Computed values

bare Al(111), surface Al atom (bonded to 6 Al, and to Cl of the adsorbate; 0.3 Å above the adsorbate-free surface's top heavy atom) beside the adsorbed product of the step MoO2Cl2 → MoO2Cl* + Cl*, coverage 0.91 per nm² / r2SCAN+rVV10 (remark: not fully relaxed in its magnetic state; the product may have lower forms) / shortest bond length Al-Al: 2.80 Å / longest bond length Al-Al: 2.93 Å / bond length Al-Cl (to the adsorbate): 2.21 Å